Formula	Symmetry	Method	Remark	Heat of formation [eV per atom]
monoclinic Sr₆STeSe₄	C2/m	GGA-PBEsol	-	-2.0
TiNbCN	I$\bar{4}$m2, no. 119	SCAN	-	-1.2
Mn$_{5}$SSe$_{3}$Te	R3m, no. 160	SevenNet-l3i5 (machine-learned potential)	not the ground state	-0.3
MgMoN2	P63mc	AM05	doubtful: it includes the strain energy of another functional's geometry	-0.8
Hg$_{3}$Ga$_{3}$Te$_{2}$SeI$_{3}$	P31m, no. 157	rVV10	-	-0.4
Ga$_{2}$Se$_{2}$S$_{3}$	C2/m, no. 12	r2SCAN+D3(BJ)	-	-0.5
Mg2LaYPd2Si4	C222	LAK	doubtful: it includes the strain energy of another functional's geometry	-0.7
LuZnSn2	P4/nmm	r²SCAN	-	-0.4
Cu$_{2}$IrAg	P4/mmm, no. 123	RPA@r2SCAN	-	0.1
PbAlBHfSe6	R3	LAK	-	-0.7
InGa$_{4}$P$_{2}$As$_{3}$	R3m, no. 160	PET-OMAD-S (machine-learned potential)	-	-0.3
InGa$_{3}$Al$_{2}$P$_{6}$	C222, no. 21	optB88-vdW	doubtful: it includes the strain energy of another functional's geometry	-0.5